First-principles data

With DFT-PBEsol, we obtain for SrYPt2Ga2 (P-3m1) a formation energy per atom of -0.9 eV/atom.
Calculations on CoCuAl2 (Fm-3m) with hybrid DFT (HSE06) yield a formation energy per atom of -0.2 eV/atom.
With SCAN, we obtain for Zr2S (P-3m1) (remark: doubtful: it includes the strain energy of another functional's geometry) a formation energy per atom of -1.3 eV/atom.
Calculations on Ga3AlBi3N (Pmm2) with hybrid DFT (HSE06) yield a formation energy per atom of 0.0 eV/atom.
Calculations on Na2LaBiTeS3 (Pm) with optB88-vdW yield a formation energy per atom of -1.4 eV/atom.
With DFT-PBEsol, we obtain for RuCu (P4/mmm) a formation energy per atom of 0.4 eV/atom.
With DFT-PBEsol, we obtain for TaPt3 (Pm-3m) a formation energy per atom of -0.6 eV/atom.
With MS-PBEl, we obtain for MgYCu2Si2 (P-3m1) (remark: doubtful: it includes the strain energy of another functional's geometry) a formation energy per atom of -0.4 eV/atom.
Calculations on Ir3PtAl4 (P4/mmm) with DFT-PBEsol yield a formation energy per atom of -0.9 eV/atom.
Calculations on Sr2LaRuO6 (R-3) with rSCAN (remark: not the ground state; doubtful: it includes the strain energy of another functional's geometry) yield a formation energy per atom of -2.7 eV/atom.
Calculations on Zn4SeTe3 (Pmm2) with DFT-PBEsol yield a formation energy per atom of -0.5 eV/atom.
With r2SCAN+D3(BJ), we obtain for SrSbAs2 (C2/m) a formation energy per atom of -0.6 eV/atom.
With DFT-PBEsol, we obtain for GaAl3P3As (P3m1) a formation energy per atom of -0.5 eV/atom.
With AM05, we obtain for CaLa3 (P-6m2) a formation energy per atom of 0.1 eV/atom.
Calculations on NaAlSe2 (I4/mcm) with DFT (LDA) yield a formation energy per atom of -1.0 eV/atom.
With WC, we obtain for BaSr2Cu (P4mm) (remark: doubtful: it includes the strain energy of another functional's geometry) a formation energy per atom of 0.0 eV/atom.